According to HSE06@PBE, a free-standing 2D crystal of InTe (indium monotelluride) (using the InSe cell parameters) has a VBM depth below vacuum of 5.12 eV.
At the RPBE level, a free-standing 2D crystal of HfSSe (using the PtSSe cell parameters) (remark: doubtful) shows a VBM depth below vacuum of 5.63 eV.
At the TPSS level, a free-standing 2D crystal of BiSbSTe2 (strained +1% along both in-plane axes) shows a VBM depth below vacuum of 5.35 eV.
At the r²SCAN level, a sheet of MgAl2Se4 shows a VBM depth below vacuum of 5.18 eV.
According to WC, a free-standing 2D crystal of SnZrHfSe6 has a VBM depth below vacuum of 5.74 eV.
At the revPBE level, a free-standing 2D crystal of GeSb2Te4 (GST124) (remark: doubtful) shows a VBM depth below vacuum of 4.51 eV.
At the PBE level, a free-standing 2D crystal of Ge3S4Se2 (using the Sn3S4Se2 cell parameters) (remark: doubtful) shows a VBM depth below vacuum of 6.34 eV.
According to r²SCAN, a free-standing 2D crystal of SnSe (tin selenide) has a VBM depth below vacuum of 4.68 eV.
According to HSE06@PBE, a free-standing 2D crystal of InAgI2 (uniaxial Δa/a0 = +1.6%, with a the shortest lattice vector) has a VBM depth below vacuum of 6.00 eV.
At the HSE06@PBE level, a sheet of WSeTe shows a VBM depth below vacuum of 4.91 eV.
At the WC level, a sheet of BiSbI6 (+1.6% biaxial strain in its plane) shows a VBM depth below vacuum of 6.24 eV.
At the PBEsol level, a free-standing 2D crystal of GeBiSbTe4 (uniaxial strain of +1% in the sheet plane, transverse to the shortest primitive vector) (remark: doubtful) shows a VBM depth below vacuum of 5.26 eV.
According to r²SCAN, a free-standing 2D crystal of BiAgCl4 has a VBM depth below vacuum of 6.46 eV.
At the LDA level, a free-standing 2D crystal of SnO (tin monoxide) (remark: doubtful: it relaxed to a cell whose proportions differ from the given one's by over 8%) shows a VBM depth below vacuum of 5.77 eV.
At the r²SCAN level, a free-standing 2D crystal of In2SeS (strained -1.2% along both in-plane axes) (remark: doubtful) shows a VBM depth below vacuum of 6.56 eV.
According to HSEsol, a free-standing 2D crystal of ScInSe3 (remark: doubtful) has a VBM depth below vacuum of 6.49 eV.
According to PBE, a free-standing 2D crystal of ZrHfN2I2 (remark: doubtful) has a VBM depth below vacuum of 4.76 eV.
At the r2SCAN+rVV10 level, a free-standing 2D crystal of BiSb3Se6 shows a VBM depth below vacuum of 5.65 eV.
At the TPSS level, a free-standing 2D crystal of AuBr (gold(I) bromide) (uniaxially strained in-plane by +6%, normal to a shortest lattice vector, remaining dimensions unchanged) shows a VBM depth below vacuum of 5.45 eV.
According to PBE, a free-standing 2D crystal of InS (indium monosulfide) (strained +1% along both in-plane axes) has a VBM depth below vacuum of 5.75 eV.
At the LDA level, a free-standing 2D crystal of Cs2Se (cesium selenide) shows a VBM depth below vacuum of 2.43 eV.
At the HSE06@PBE level, a free-standing 2D crystal of Mo2SSe3 (remark: doubtful) shows a VBM depth below vacuum of 5.37 eV.
At the PBE0@PBE level, a free-standing 2D crystal of Sn2HfS5Se (strained -2.4% along both in-plane axes) shows a VBM depth below vacuum of 6.79 eV.
According to PBE, a sheet of Ga3P3H2 (remark: doubtful) has a VBM depth below vacuum of 3.56 eV.